Relaxed structures from a DFT study of interstitial H near the interface of HfO2 on Ge(001)

They can include metastable forms and reference structures, such as a clean host or a free molecule. Learned potentials proposed many of the starting structures, and made any amorphous part.

A periodic cell (Ge88H5Hf37O86, net moment 1 μB), relaxed in r2SCAN:
216
Lattice="11.3521 0 0 0 11.3521 0 -0.0988 -0.4446 27.7928" pbc="T T T"
H 1.125 1.659 0.118
Ge 5.904 7.964 0.499
Ge 11.039 8.879 0.477
Ge 2.77 0.009 0.588
Ge 8.18 5.552 0.591
Ge 8.914 0.256 0.749
Ge 5.044 3.274 0.713
Ge 3.102 4.94 0.838
Ge 7.155 9.904 1.667
Ge 9.831 7.073 1.756
Ge 4.174 6.889 1.929
Ge 4.211 1.382 1.993
Ge 10.393 1.807 2.001
Ge 1.166 3.897 2.046
Ge 1.294 9.968 1.975
Ge 6.925 4.093 2.067
Ge 5.693 11.228 3.222
Ge 11.272 5.637 3.27
Ge 2.771 8.445 3.266
Ge 8.452 8.491 3.264
Ge 8.536 2.742 3.36
Ge 11.306 0.025 3.462
Ge 2.748 2.651 3.502
Ge 5.629 5.63 3.467
Ge 7.084 1.295 4.711
Ge 1.362 7.017 4.705
Ge 4.229 9.868 4.697
Ge 9.883 9.86 4.749
Ge 4.198 4.152 4.806
Ge 9.849 4.268 4.778
Ge 7.072 7.088 4.78
Ge 1.394 1.292 4.957
Ge 11.31 8.429 6.143
Ge 8.468 -0.088 6.172
Ge 5.667 2.721 6.151
Ge 11.289 2.81 6.207
Ge 2.772 5.603 6.153
Ge 8.463 5.666 6.217
Ge 5.624 8.471 6.175
Ge 2.855 11.225 6.253
Ge 4.277 1.335 7.626
Ge 9.871 1.349 7.596
Ge 1.388 4.21 7.615
Ge 7.052 4.175 7.577
Ge 4.19 7.019 7.57
Ge 9.916 7.047 7.626
Ge 1.379 9.802 7.598
Ge 7.066 9.868 7.608
Ge 5.678 -0.083 9.045
Ge 11.308 -0.1 8.977
Ge 2.832 2.775 9.003
Ge 8.482 2.79 9.016
Ge -0.026 5.613 9.033
Ge 5.606 5.583 8.973
Ge 2.768 8.392 9.026
Ge 8.505 8.479 9.037
Ge 1.387 1.322 10.349
Ge 7.05 7.006 10.35
Ge 7.096 1.358 10.439
Ge 9.945 4.17 10.443
Ge 4.209 9.825 10.387
Ge 4.218 4.203 10.469
Ge 1.342 7.025 10.499
Ge 9.933 9.882 10.505
Ge 2.784 -0.089 11.757
Ge 0.016 2.683 11.828
Ge 5.668 2.755 11.846
Ge 8.509 5.655 11.767
Ge 5.609 8.377 11.767
Ge 8.561 0.025 11.898
Ge 2.718 5.564 11.893
Ge -0.021 8.458 11.988
Ge 7.035 9.901 13.075
Ge 4.145 1.352 13.176
Ge 7.274 4.075 13.168
Ge 4.176 6.967 13.241
Ge 1.308 4.139 13.323
Ge 1.469 9.92 13.345
Ge 10.032 1.341 13.429
Ge 9.878 6.987 13.361
Ge 5.871 5.623 14.311
Ge 5.492 -0.191 14.443
Ge 8.167 8.345 14.539
Ge 9.125 3.276 14.64
Ge 10.803 5.091 14.56
Ge 3.171 8.725 14.632
Ge 2.613 2.539 14.68
O 6.738 7.207 14.714
Ge 0.254 0.077 14.9
O 4.382 9.977 15.251
O 1.471 1.334 15.532
H 6.304 0.475 15.572
O 5.817 5.184 16.032
H 11.25 5.352 15.984
O 3.518 2.831 16.135
O 2.574 8.45 16.238
O 7.974 8.787 16.254
O 10.87 10.796 16.34
O 8.755 2.98 16.365
O 2.98 5.622 16.366
O 8.437 5.904 16.67
Hf 6.552 7.095 16.86
O -0.006 7.906 17.017
O 4.925 8.027 17.231
O 4.302 0.517 17.322
Hf 1.814 6.897 17.434
O 8.057 0.478 17.458
O 5.773 3.003 17.496
Hf 7.486 4.16 17.471
Hf 3.967 4.391 17.547
O 2.06 10.639 17.538
Hf 3.991 9.784 17.559
Hf 2.406 1.308 17.678
Hf 6.183 1.073 17.931
O 0.238 5.643 17.932
Hf 0.228 9.71 18.032
O 2.173 3.325 18.111
Hf 8.155 9.809 18.136
Hf 9.804 6.719 18.183
O 6.088 10.251 18.186
O 5.823 5.595 18.378
Hf 9.716 1.552 18.451
O 7.601 7.679 18.522
O 0.485 1.2 18.558
O 9.839 8.624 18.825
O 9.84 10.905 18.816
O 2.776 5.668 18.903
O 1.852 8.325 18.904
O 8.024 2.682 18.983
O 10.45 3.465 18.968
O 8.32 5.222 18.973
Hf 0.887 4.272 19.294
O 3.942 9.883 19.579
O 2.872 1.12 19.727
O 5.748 0.948 19.838
O 4.234 3.756 19.844
Hf 6.779 6.415 19.929
O 0.553 10.211 20.067
O 7.748 10.169 20.114
O 10.221 6.171 20.168
Hf 9.04 3.965 20.465
O 5.965 8.145 20.505
Hf 0.991 0.858 20.625
O 10.068 1.369 20.581
Hf 5.747 10.225 20.563
Hf 4.42 2.071 20.848
O 1.257 2.876 20.829
Hf 3.406 5.428 20.847
Hf 2.417 9.098 20.755
Hf 9.587 10.423 20.924
O 1.23 5.456 21.041
O 7.827 5.383 21.329
O 3.348 7.352 21.327
O 5.364 5.771 21.483
O 10.454 3.877 21.903
Hf 11.006 6.765 21.892
O 9.576 8.616 21.892
O 4.181 9.537 22.041
O 2.025 10.844 21.982
O 8.055 2.989 22.074
O 5.444 0.315 22.21
O 0.924 8.325 22.16
O 8.372 0.136 22.326
O 10.915 -0.098 22.359
O 3.233 1.751 22.448
O 5.356 3.141 22.435
Hf 5.175 7.753 22.394
O 3.043 4.405 22.537
Hf 1.022 3.871 22.632
Hf 9.705 1.831 22.729
O 6.765 9.228 22.701
Hf 6.765 4.484 22.775
O 9.504 6.446 23.231
Hf 3.663 -0.124 23.282
O 0.382 2.069 23.434
O 6.806 6.703 23.366
Hf 0.604 9.906 23.455
O 0.525 5.671 23.596
Hf 8.403 8.237 23.603
Hf 6.842 -0.175 23.705
Hf 3.916 3.176 23.936
O 4.642 7.481 24.321
O 2.436 9.896 24.334
O 9.543 3.373 24.39
O 10.344 9.062 24.443
O 9.223 0.949 24.576
O 5.023 10.405 24.604
O 6.676 1.651 24.721
O 1.98 3.701 24.663
O 4.971 4.727 24.709
O 7.458 4.551 24.775
O 3.192 1.394 24.879
Hf 9.406 5.373 24.88
O 7.974 9.882 24.885
O 0.257 -0.109 25.133
Hf 1.209 1.705 25.281
Hf 6.145 6.319 25.293
Hf 1.572 5.683 25.407
O 8.226 6.982 25.416
Hf 3.749 8.888 25.537
Hf 8.24 2.396 25.604
O 2.267 7.465 25.629
Hf 9.708 10.629 25.615
O 11.038 5.437 26.195
O -0.059 2.635 26.519
O 5.29 7.797 26.629
H 0.196 7.999 26.938
O 8.558 0.685 26.976
O 8.86 4.086 27.041
H 5.399 2.453 27.077
O 2.357 4.908 27.057
O 3.474 9.867 27.272
O 1.734 0.822 27.371
Ge 10.902 4.053 27.513
O 6.749 6.036 27.557
O 9.895 9.865 27.616

A periodic cell (Ge88H5Hf37O86, net moment 1 μB), relaxed in r2SCAN:
216
Lattice="11.3521 0 0 0 11.3521 0 -0.0988 -0.4446 27.7928" pbc="T T T"
Ge 11.051 8.884 0.384
Ge 8.186 5.558 0.509
Ge 5.922 8.002 0.48
Ge 2.722 0.023 0.641
Ge 8.746 0.088 0.64
Ge 0.527 2.48 0.577
Ge 5.153 3.234 0.668
Ge 3.348 4.981 0.823
Ge 9.864 7.076 1.634
Ge 7.131 9.839 1.719
Ge 4.24 6.964 1.931
Ge 4.243 1.381 1.971
Ge 6.976 4.127 2.035
Ge 1.303 9.902 1.958
Ge 10.118 1.466 2.05
Ge 1.558 4.054 2.15
Ge 11.297 5.616 3.163
Ge 8.523 8.43 3.23
Ge 5.698 11.224 3.218
Ge 2.763 8.422 3.28
Ge 8.529 2.783 3.378
Ge 5.658 5.616 3.455
Ge 0.022 11.288 3.49
Ge 2.877 2.63 3.572
Ge 7.116 1.266 4.71
Ge 9.949 4.252 4.746
Ge 1.372 6.965 4.687
Ge 4.251 9.845 4.687
Ge 7.113 7.069 4.763
Ge 9.896 9.813 4.76
Ge 4.277 4.152 4.859
Ge 1.422 1.29 4.95
Ge -0.018 8.38 6.138
Ge 5.726 2.699 6.174
Ge 11.319 2.78 6.216
Ge 2.793 5.582 6.16
Ge 8.507 5.628 6.178
Ge 5.653 8.445 6.161
Ge 2.871 11.196 6.24
Ge 8.492 11.235 6.176
Ge 4.297 1.311 7.619
Ge 9.901 1.319 7.601
Ge 1.415 4.186 7.623
Ge 7.112 4.155 7.581
Ge 4.217 7.002 7.567
Ge 9.928 7.013 7.623
Ge 1.401 9.771 7.588
Ge 7.083 9.84 7.609
Ge 5.693 -0.109 9.044
Ge 2.854 2.746 9.004
Ge 8.515 2.76 9.021
Ge 5.627 5.55 8.959
Ge -0.012 5.586 9.036
Ge 2.788 8.367 9.02
Ge 8.519 8.446 9.037
Ge -0.03 11.204 8.971
Ge 1.397 1.29 10.34
Ge 7.061 6.976 10.35
Ge 7.113 1.337 10.438
Ge 4.22 9.804 10.386
Ge 9.964 4.144 10.454
Ge 4.241 4.181 10.469
Ge 1.358 7.005 10.497
Ge 9.953 9.852 10.512
Ge 2.791 -0.113 11.756
Ge 0.03 2.652 11.83
Ge 5.682 2.729 11.848
Ge 8.523 5.63 11.776
Ge 5.615 8.35 11.762
Ge 8.571 -0.004 11.891
Ge 2.725 5.537 11.884
Ge -0.011 8.426 11.995
Ge 7.04 9.88 13.068
Ge 4.154 1.329 13.176
Ge 7.283 4.05 13.179
Ge 4.174 6.949 13.237
Ge 1.319 4.116 13.32
Ge 1.473 9.903 13.347
Ge 10.035 1.317 13.43
Ge 9.893 6.964 13.378
Ge 5.874 5.61 14.302
Ge 5.5 -0.213 14.439
Ge 8.173 8.332 14.536
Ge 10.813 5.06 14.559
Ge 3.176 8.713 14.629
Ge 2.619 2.518 14.675
Ge 9.133 3.251 14.654
O 6.736 7.2 14.707
Ge 0.258 0.063 14.907
O 4.387 9.961 15.255
O 1.477 1.321 15.541
H 6.311 0.453 15.569
O 5.813 5.184 16.028
H 11.269 5.319 15.98
O 3.528 2.833 16.122
O 2.572 8.457 16.239
O 7.964 8.798 16.247
O 2.98 5.628 16.346
O 10.866 10.793 16.349
O 8.773 2.97 16.389
O 8.44 5.915 16.657
Hf 6.548 7.101 16.849
O -0.01 7.91 17.019
O 4.921 8.027 17.238
O 4.297 0.518 17.32
Hf 1.82 6.902 17.427
O 8.043 0.489 17.472
O 5.778 3.01 17.492
Hf 7.491 4.167 17.465
Hf 3.979 4.404 17.523
O 2.055 10.642 17.549
Hf 3.983 9.784 17.557
Hf 2.408 1.311 17.689
Hf 6.167 1.084 17.938
O 0.247 5.647 17.922
Hf 0.221 9.713 18.037
O 2.201 3.329 18.106
Hf 8.147 9.818 18.137
Hf 9.813 6.727 18.17
O 6.076 10.259 18.204
O 5.83 5.601 18.368
Hf 9.704 1.566 18.456
O 7.592 7.7 18.51
O 0.482 1.213 18.561
O 9.833 8.63 18.83
O 9.828 10.916 18.832
O 2.808 5.679 18.879
O 1.842 8.326 18.906
O 8.032 2.711 18.991
O 10.459 3.477 18.962
O 8.32 5.246 18.954
Hf 0.904 4.273 19.274
O 3.923 9.891 19.578
O 2.872 1.135 19.748
O 5.732 0.975 19.846
O 4.242 3.759 19.869
Hf 6.777 6.444 19.915
O 0.544 10.219 20.069
O 7.736 10.174 20.12
O 10.228 6.162 20.156
Hf 9.073 4.021 20.444
O 5.948 8.167 20.5
Hf 0.976 0.868 20.622
O 10.071 1.39 20.591
Hf 5.728 10.243 20.551
O 1.249 2.881 20.83
Hf 3.403 5.441 20.835
Hf 2.399 9.104 20.754
Hf 4.415 2.09 20.893
Hf 9.568 10.418 20.937
O 1.247 5.45 20.985
O 7.876 5.463 21.311
O 3.337 7.365 21.333
O 5.374 5.787 21.455
O 10.451 3.943 21.922
Hf 10.947 6.791 21.91
O 9.533 8.586 21.9
O 8.063 3.023 22.032
O 4.163 9.559 22.044
O 2.006 10.86 21.988
O 0.883 8.358 22.148
O 5.429 0.33 22.207
O 8.356 0.154 22.32
O 10.889 -0.089 22.37
Hf 5.163 7.769 22.391
O 3.225 1.763 22.495
O 5.342 3.191 22.514
O 3.057 4.419 22.538
Hf 1.025 3.912 22.6
Hf 9.68 1.857 22.726
Hf 6.8 4.518 22.714
O 6.747 9.222 22.721
Hf 3.649 -0.116 23.28
O 0.345 2.108 23.428
O 9.541 6.441 23.363
O 6.756 6.686 23.373
O 0.685 5.795 23.458
Hf 0.592 9.924 23.451
Hf 8.372 8.211 23.645
Hf 6.827 -0.161 23.706
Hf 3.879 3.235 23.994
O 4.6 7.507 24.32
O 2.414 9.908 24.341
O 9.515 3.409 24.444
O 10.326 9.1 24.433
O 9.155 0.995 24.575
O 4.999 10.434 24.612
O 6.592 1.645 24.713
O 1.888 3.758 24.665
O 7.309 4.519 24.704
O 3.117 1.444 24.94
O 7.949 9.887 24.887
O 4.754 4.755 24.978
O 0.237 -0.052 25.144
Hf 9.335 5.388 25.076
Hf 1.171 1.76 25.256
Hf 1.443 5.801 25.318
Hf 6.043 6.312 25.299
O 8.106 6.999 25.462
Hf 8.129 2.483 25.584
Hf 3.73 8.93 25.56
Hf 9.678 10.672 25.573
O 2.282 7.49 25.741
O 11.012 5.801 26.062
O 5.275 7.857 26.633
O 0.221 2.774 26.776
O 8.616 4.143 26.916
H 0.292 8.113 26.863
O 8.492 0.673 26.971
H 5.462 2.429 27.021
H 1.518 4.07 27.113
O 2.208 4.777 27.1
O 3.431 9.953 27.261
O 9.849 9.847 27.55
O 1.548 0.801 27.608
O 6.681 6.058 27.592

A periodic cell (Ge88H5Hf37O86, charge -1), relaxed in r2SCAN:
216
Lattice="11.3521 0 0 0 11.3521 0 -0.0988 -0.4446 27.7928" pbc="T T T"
Ge 5.388 3.126 0.258
Ge 2.769 0.214 0.448
Ge 3.45 4.833 0.458
Ge 11.042 8.862 0.467
Ge 8.192 5.509 0.628
Ge 5.871 7.96 0.553
Ge 8.725 0.11 0.694
Ge 10.629 3.456 0.677
Ge 1.441 4.059 1.745
Ge 9.834 7.073 1.718
Ge 7.08 9.857 1.716
Ge 4.306 1.535 1.845
Ge 4.109 6.854 1.835
Ge 1.316 10.065 1.842
Ge 6.855 4.057 2.04
Ge 10.054 1.547 2.131
Ge 0.035 5.648 3.103
Ge 2.759 8.492 3.162
Ge 8.474 8.482 3.246
Ge 5.63 11.288 3.167
Ge 2.79 2.756 3.328
Ge 8.412 2.773 3.431
Ge 5.59 5.64 3.401
Ge 11.333 -0.034 3.452
Ge 1.347 7.065 4.629
Ge 4.212 9.892 4.636
Ge 7.003 1.3 4.737
Ge 9.912 4.3 4.662
Ge 7.046 7.093 4.723
Ge 9.87 9.86 4.747
Ge 1.415 1.397 4.815
Ge 4.176 4.182 4.765
Ge 8.452 -0.064 6.148
Ge 5.615 2.755 6.146
Ge 11.302 2.851 6.137
Ge 2.76 5.653 6.096
Ge 8.489 5.681 6.128
Ge 11.306 8.435 6.118
Ge 5.622 8.503 6.125
Ge 2.833 -0.062 6.158
Ge 9.877 1.39 7.536
Ge 7.063 4.201 7.516
Ge 4.188 7.049 7.521
Ge 1.377 9.854 7.531
Ge 4.244 1.36 7.606
Ge 1.384 4.253 7.572
Ge 9.903 7.06 7.594
Ge 7.062 9.886 7.583
Ge 11.302 -0.066 8.928
Ge 5.617 5.617 8.925
Ge 5.679 -0.052 9.014
Ge 2.816 2.813 8.98
Ge 8.485 2.822 8.968
Ge 11.317 5.641 9.009
Ge 2.772 8.436 8.966
Ge 8.5 8.496 9.018
Ge 1.371 1.352 10.316
Ge 7.042 7.029 10.338
Ge 4.217 9.845 10.343
Ge 7.11 1.392 10.414
Ge 4.23 4.237 10.436
Ge 9.929 4.199 10.413
Ge 1.348 7.07 10.457
Ge 9.934 9.919 10.477
Ge 2.792 -0.07 11.696
Ge 0 2.721 11.791
Ge 5.68 2.783 11.827
Ge 8.495 5.669 11.76
Ge 5.606 8.412 11.758
Ge 8.576 0.061 11.898
Ge 2.723 5.605 11.861
Ge -0.01 8.504 11.964
Ge 4.135 1.363 13.118
Ge 7.031 9.941 13.078
Ge 7.272 4.094 13.194
Ge 4.167 7.008 13.237
Ge 1.309 4.156 13.274
Ge 9.882 7.022 13.326
Ge 1.499 9.971 13.319
Ge 10.07 1.391 13.435
Ge 5.857 5.66 14.309
Ge 5.471 -0.15 14.436
Ge 10.825 5.134 14.527
Ge 8.177 8.376 14.527
Ge 2.668 2.599 14.625
Ge 3.162 8.759 14.646
Ge 9.15 3.312 14.669
O 6.762 7.228 14.733
Ge 0.373 0.179 14.892
O 4.369 10.019 15.276
H 6.248 0.537 15.577
O 1.606 1.402 15.597
O 3.811 3.186 15.767
H 11.283 5.434 15.939
O 5.798 5.261 16.046
O 2.96 5.747 16.296
O 2.548 8.498 16.258
O 8.016 8.812 16.263
O 10.979 10.828 16.291
O 8.819 3.006 16.411
O 8.443 5.919 16.712
Hf 6.589 7.113 16.873
O 11.27 7.941 17.084
O 4.954 8.061 17.23
O 4.26 0.582 17.384
Hf 4.024 4.477 17.363
Hf 1.799 6.921 17.446
O 7.991 0.538 17.493
O 5.803 3.049 17.494
Hf 7.524 4.171 17.516
Hf 4.011 9.799 17.571
O 2.062 10.603 17.611
Hf 2.336 1.235 17.914
O 2.302 3.29 17.926
O 0.246 5.652 17.943
Hf 6.13 1.14 17.999
Hf 0.223 9.752 18.014
Hf 8.106 9.86 18.113
Hf 9.812 6.765 18.243
O 6.071 10.29 18.212
O 5.845 5.616 18.395
Hf 9.684 1.587 18.473
O 7.632 7.715 18.543
O 0.44 1.25 18.617
O 9.845 10.896 18.666
O 2.836 5.629 18.832
O 1.838 8.305 18.94
O 8.041 2.738 19.023
O 10.477 3.496 19
O 8.322 5.265 19.014
O 9.872 8.651 19.055
Hf 0.997 4.213 19.181
O 3.951 9.856 19.604
O 2.796 1.044 19.902
O 5.708 0.961 19.906
O 4.199 3.668 19.967
Hf 6.785 6.425 19.968
O 0.525 10.246 20.064
O 7.78 10.168 20.11
O 10.216 6.187 20.158
Hf 9.149 4.112 20.505
O 5.96 8.145 20.538
O 10.024 1.301 20.571
Hf 5.749 10.204 20.59
O 1.224 2.877 20.753
Hf 3.413 5.395 20.825
Hf 2.395 9.058 20.78
Hf 9.701 10.024 20.776
Hf 0.862 0.851 20.879
O 1.311 5.397 20.923
Hf 4.361 2.015 20.989
O 3.353 7.332 21.315
O 7.837 5.421 21.394
O 5.367 5.759 21.498
O 9.478 8.37 21.894
O 8.179 2.988 22.045
O 10.52 4.392 21.955
Hf 10.983 6.592 21.974
O 0.875 8.271 22.143
O 4.152 9.501 22.079
O 1.965 10.795 22.065
O 5.391 0.26 22.251
O 10.79 10.954 22.294
O 8.258 -0.064 22.403
Hf 5.161 7.699 22.447
Hf 9.431 1.482 22.55
O 5.352 3.046 22.55
O 3.119 1.718 22.623
Hf 1.008 3.833 22.56
O 3.039 4.402 22.579
Hf 6.78 4.445 22.835
O 6.729 9.104 22.777
O 0.162 1.916 22.925
Hf 3.641 -0.195 23.317
O 6.805 6.626 23.446
O 0.845 5.701 23.548
O 9.647 6.428 23.512
Hf 0.599 9.8 23.509
Hf 8.412 8.125 23.688
Hf 6.747 -0.331 23.796
Hf 3.887 3.258 24.005
O 4.591 7.414 24.371
O 2.441 9.859 24.39
O 10.341 8.996 24.496
O 9.54 1.038 24.628
O 1.712 3.311 24.602
O 7.722 4.261 24.59
O 5.181 4.685 24.61
O 6.975 1.479 24.7
O 10.072 3.403 24.713
O 5.001 10.313 24.664
O 8.011 9.842 24.909
O 3.944 1.378 24.985
O 0.264 -0.135 25.082
Hf 0.213 1.937 25.115
Hf 9.468 5.359 25.207
Hf 1.536 5.724 25.447
Hf 6.119 6.336 25.383
H 4.721 1.152 25.517
O 8.129 6.954 25.519
Hf 3.695 8.833 25.64
Hf 8.398 2.433 25.695
Hf 9.726 10.577 25.658
O 2.18 7.514 25.803
O 11.14 5.649 26.268
H 2.758 1.089 26.366
O 2.925 4.766 26.563
O 5.287 7.821 26.66
O 8.4 0.519 26.928
O 10.616 2.123 26.863
O 8.543 4.242 26.894
H 0.17 8.035 26.908
O 2.016 0.985 26.998
O 3.526 9.913 27.304
O 6.701 6.064 27.646
O 9.84 9.819 27.622

A periodic cell (Ge88H5Hf37O86, charge -1), relaxed in r2SCAN:
216
Lattice="11.3521 0 0 0 11.3521 0 -0.0988 -0.4446 27.7928" pbc="T T T"
Ge 10.956 3.596 0.307
Ge 8.02 5.423 0.373
Ge 10.965 8.845 0.414
Ge 5.356 8.717 0.492
Ge 8.813 0.246 0.716
Ge 5.14 3.282 0.718
Ge 3.293 5.012 0.662
Ge 2.933 11.172 0.675
Ge 9.711 7.011 1.591
Ge 7.087 10.038 1.731
Ge 4.215 6.985 1.849
Ge 1.269 9.893 1.925
Ge 4.242 1.416 1.991
Ge 10.28 1.732 1.981
Ge 1.418 4.059 1.951
Ge 6.971 4.113 2.099
Ge 11.307 5.681 3.138
Ge 8.432 8.481 3.165
Ge 5.699 -0.017 3.309
Ge 2.755 8.422 3.262
Ge -0.01 0.02 3.397
Ge 8.544 2.77 3.392
Ge 5.657 5.704 3.405
Ge 2.799 2.744 3.456
Ge 9.911 4.321 4.715
Ge 1.316 7.041 4.685
Ge 4.21 9.897 4.682
Ge 9.868 9.877 4.674
Ge 7.096 1.369 4.776
Ge 4.236 4.217 4.777
Ge 7.076 7.139 4.753
Ge 1.405 1.364 4.875
Ge 2.763 5.635 6.117
Ge 11.295 8.474 6.115
Ge 2.846 -0.063 6.211
Ge 8.485 -0.07 6.154
Ge 5.681 2.808 6.171
Ge 11.306 2.852 6.171
Ge 8.494 5.71 6.166
Ge 5.625 8.512 6.159
Ge 4.185 7.051 7.539
Ge 4.279 1.386 7.606
Ge 9.885 1.386 7.564
Ge 1.399 4.244 7.601
Ge 7.085 4.238 7.57
Ge 9.92 7.09 7.611
Ge 1.373 9.86 7.561
Ge 7.073 9.901 7.599
Ge 11.312 -0.055 8.96
Ge 5.687 -0.036 9.032
Ge 2.839 2.814 8.998
Ge 8.498 2.825 8.995
Ge 5.614 5.633 8.959
Ge -0.024 5.652 9.022
Ge 2.769 8.435 8.986
Ge 8.51 8.512 9.035
Ge 1.386 1.362 10.337
Ge 7.113 1.402 10.437
Ge 9.944 4.202 10.431
Ge 7.049 7.049 10.35
Ge 4.212 9.855 10.358
Ge 4.233 4.242 10.46
Ge 1.353 7.074 10.48
Ge 9.94 9.93 10.499
Ge 2.778 -0.071 11.725
Ge 0.019 2.728 11.817
Ge 5.675 2.789 11.849
Ge 8.495 5.672 11.761
Ge 5.617 8.429 11.766
Ge 8.582 0.07 11.914
Ge 2.724 5.607 11.879
Ge -0.011 8.509 11.984
Ge 4.13 1.362 13.134
Ge 7.044 9.949 13.093
Ge 7.263 4.113 13.2
Ge 4.175 7.018 13.23
Ge 1.312 4.17 13.305
Ge 9.879 7.018 13.327
Ge 1.47 9.985 13.362
Ge 10.064 1.399 13.454
Ge 5.85 5.675 14.324
Ge 5.486 -0.139 14.445
Ge 10.817 5.141 14.542
Ge 8.184 8.366 14.529
Ge 2.659 2.594 14.64
Ge 3.18 8.776 14.62
Ge 9.137 3.328 14.664
O 6.748 7.247 14.738
Ge 0.316 0.176 14.968
O 4.404 10.008 15.266
H 6.272 0.579 15.56
O 1.574 1.405 15.603
O 3.824 3.135 15.779
H 11.265 5.44 15.959
O 5.791 5.267 16.051
O 2.584 8.488 16.219
O 2.975 5.707 16.276
O 8.075 8.787 16.258
O 8.801 3.019 16.388
O 10.908 10.902 16.409
O 8.442 5.922 16.706
Hf 6.59 7.12 16.889
O -0.019 7.978 17.089
O 4.915 7.992 17.285
O 4.264 0.598 17.371
Hf 4.041 4.442 17.374
Hf 1.847 6.933 17.415
O 8.091 0.547 17.499
O 5.844 3.019 17.464
Hf 7.541 4.178 17.534
Hf 4.049 9.779 17.567
O 2.08 10.599 17.555
Hf 6.172 1.09 17.942
Hf 2.359 1.225 17.871
O 2.273 3.282 17.887
O 0.278 5.679 17.902
O 6.121 10.287 17.909
Hf 0.248 9.767 18.09
Hf 8.159 9.876 18.09
Hf 9.84 6.783 18.219
O 5.904 5.596 18.401
Hf 9.715 1.606 18.525
O 7.638 7.715 18.539
O 0.459 1.211 18.658
O 2.853 5.631 18.792
O 10.501 3.536 18.926
O 1.915 8.318 18.915
O 8.057 2.738 19.042
O 8.386 5.253 19.024
O 9.85 8.701 18.957
O 9.82 10.969 18.952
Hf 1.007 4.233 19.148
O 4.025 9.867 19.609
O 2.825 1.048 19.85
O 4.237 3.679 19.799
O 5.741 0.875 19.856
Hf 6.844 6.43 19.964
O 7.662 10.094 20.048
O 10.271 6.258 20.131
O 0.677 10.247 20.063
Hf 9.178 4.031 20.512
O 5.957 8.115 20.563
O 10.085 1.645 20.678
O 1.264 2.895 20.73
Hf 5.743 10.19 20.718
Hf 0.891 0.873 20.822
Hf 3.453 5.397 20.759
Hf 2.419 9.08 20.765
Hf 4.417 2.035 20.854
O 1.341 5.418 20.889
Hf 9.494 10.127 20.918
O 3.361 7.314 21.306
O 7.892 5.41 21.381
O 5.402 5.736 21.469
Hf 10.987 6.62 21.95
O 9.424 8.393 21.922
O 10.552 4.379 21.953
O 8.173 3.011 22.113
O 0.854 8.309 22.113
O 4.123 9.48 22.108
O 1.961 10.823 22.104
O 8.289 -0.002 22.217
O 10.796 -0.272 22.253
O 5.43 0.237 22.288
O 5.406 3.05 22.397
O 3.132 4.313 22.43
Hf 5.149 7.677 22.439
O 3.24 1.684 22.473
Hf 1.092 3.911 22.516
Hf 9.572 1.64 22.722
Hf 6.748 4.47 22.757
O 6.7 9.172 22.754
O 0.34 1.989 23.105
Hf 3.641 -0.189 23.341
O 6.779 6.65 23.442
O 0.893 5.78 23.48
O 9.633 6.372 23.478
Hf 0.572 9.823 23.46
Hf 8.369 8.052 23.72
Hf 6.842 -0.262 23.787
Hf 3.937 3.119 23.899
O 4.509 7.386 24.348
O 2.383 9.822 24.413
O 8.818 0.736 24.485
O 9.628 3.1 24.496
O 1.895 3.609 24.524
O 10.299 9.011 24.46
O 4.999 4.664 24.572
O 6.414 1.595 24.714
O 7.461 4.352 24.664
O 4.969 10.345 24.697
O 3.119 1.334 24.904
O 0.073 -0.053 24.977
O 7.898 9.697 24.966
Hf 1.107 1.718 25.086
Hf 9.425 5.175 25.076
Hf 1.557 5.672 25.411
Hf 6.129 6.167 25.429
Hf 8.03 2.373 25.546
O 8.181 6.779 25.538
Hf 3.728 8.753 25.546
Hf 9.612 10.566 25.602
O 2.215 7.474 25.866
O 11.105 5.487 26.11
H 2.984 0.48 26.402
O 5.428 7.828 26.582
O 0.26 2.32 26.713
O 2.757 4.793 26.789
O 8.468 0.661 26.944
O 8.643 3.946 26.874
H 0.136 8.054 26.86
O 2.249 0.136 26.966
H 5.54 2.428 27.104
O 6.468 5.531 27.339
O 9.811 9.86 27.607
O 3.911 9.45 27.68
